Q: What does GGA-PBEsol give for MnCoB2 (space group I-4m2, tetragonal)?
A: The mass per unit volume is 7.214 g cm⁻³, the average nearest-neighbour interatomic distance is 1.945 angstrom, the a-axis length is 2.918 angstrom, the c lattice constant is 14.65 angstrom and the mean bond length between the Mn site and its 7 nearest neighbours is 2.154 angstrom.